- H-transfer step from adsorbed CHOH to the Mo(321) surface, CHOH* → COH* + H*: RPBE//rev-vdW-DF2 activation barrier from the adsorbed reactant 0.39 eV
- AlN(0001), with OH on three in four of the top Al atoms and H2O on the rest, band of the Al-O stretch of OH2 bonded to Al (mixed with the motion of the slab's own bonds; 2 modes per cell), 1.0 nm² cell: rev-vdW-DF2 (remark: the slab has an unscreened polarization field) mean length of the stretching bonds 1.858 Å
- the reactant complex of the gas-phase protolysis CuCl + HI → CuI + HCl, singlet: ωB97X-D3(BJ) entropy at 298 K and 1 bar relative to the separated reactants -114.8 J/(mol K), total Hirshfeld charge on the first reactant's atoms -0.24 e
- β-silicon nitride (P6_3/m), carbon–oxygen defect pair (C_N–O_i), in its lowest form at each charge: DD-r2SCAN (remark: its two charges lie on unlike sites or axes; not checked against measurements) transition level above valence band (+1/0) 1.65 eV, pressure coefficient of the transition level's height above the valence band (+1/0) -49 meV/GPa, pressure coefficient of the transition level's depth below the conduction band (+1/0) 63 meV/GPa